According to DD-RSH-CAM, the B_Ge defect (site 2 of 3) in SnGe3Te4 in Pm, No. 6 (sublattice concentration 1/12) has a total magnetization of the cell of 1 Bohr magnetons and a largest atomic spin magnetic moment of 0.239 Bohr magnetons.